HSE06+D3 gives Cu2 Ge1 Se1 Te2 in #36 a formation energy of -0.14 eV per atom.
r²SCAN+rVV10 gives Ge3 Pt2 in #62 a formation energy of -0.41 eV per atom.
r2SCAN predicts that Ga1 Lu1 O4 Zn1 in #11 has a formation energy of -2.59 eV per atom.
r2SCAN predicts that B1 Cu1 F5 in #15 has a formation energy of -2.53 eV per atom.